First-principles data

Compound, Space group, Method, Formation energy referenced to the Pmm2 phases of MgZn₃Se₂Te₂ and MgZn₃S₂Te₂ [meV/atom]
Mg₂Zn₆SeS₃Te₄, "Fmm2, #42", optPBE-vdW, 5.536
MgZn₃SeSTe₂, "C2, #5", optPBE-vdW, 0.723